DFT results

Ru(CH3NC(CH3)NCH2)(Me-amd)(CO)2 adsorbed on Ru(10-15), Me-amd: N,N'-dimethylacetamidinate
functional: rev-vdW-DF2
remark: some starts fell apart, so it may be short-lived
shortest Ru(adsorbate)–Ru(surface) bond length: 2.68 Å
d(C_ads–Ru_surf), shortest: 2.03 Å
d(N_ads–Ru_surf), shortest: 2.13 Å
d(O_ads–Ru_surf), shortest: 2.34 Å
longest C–N bond in the adsorbed species: 1.48 Å
maximum C-C bond length within the adsorbate: 1.51 Å